First-principles data

At the r2SCAN+rVV10 level, orthorhombic Al4SiC4 (Pnma) (temperature: 300) shows a lattice thermal conductivity along c at 300 K by the Boltzmann equation in r2SCAN of 18.58 W/(m K).